{"formula": "CuTa2O6", "sg": "P-1", "case": "(100) surface, 14.6 Å film", "xc": "HSE", "remark": "not the ground state", "magnetic moment [μB/atom]": 0.11}
{"formula": "Ir2MnHf3", "sg": "P4/mmm", "case": "neutral antisite iridium on the manganese sublattice, 24-atom host supercell, chemical potentials taken from the elemental phases", "xc": "GGA-PBEsol", "remark": "doubtful", "formation energy [eV]": -0.91}
{"formula": "CdLiBO3(110) surface", "sg": "P-1", "case": "d_slab = 13.1 Å", "xc": "GGA-PBEsol", "ionization potential [eV]": 5.18}
{"formula": "Ti2TaMo6", "sg": "C2/m", "xc": "GGA-PBEsol", "formation energy [eV/atom]": -0.08}
{"formula": "B1 ZnSe", "experiment": "ZnSe (F-43m): density 5.263 g/cm³", "xc": "r²SCAN", "lattice constant a [Å]": 5.316, "density [g/cm³]": 6.382, "mean distance to the nearest neighbour [Å]": 2.658, "mean distance from Zn to its 6 nearest neighbours [Å]": 2.658}
{"formula": "BiIn2Sr(100) surface", "sg": "Pmmn", "case": "d_slab = 9.7 Å", "xc": "HSE", "density of states within about 0.2 eV of the Fermi level [states/eV per atom]": 0.263}
{"formula": "NaTiS2", "case": "(11-20) film, about 10 Å thick, with K for the outermost Na", "xc": "r²SCAN", "work function [eV]": 2.87}
{"formula": "CaZn2Al2", "case": "(100) film, about 8 Å thick, with Ge for the outermost Al", "xc": "HSE", "calculated band gap [eV]": 0.00}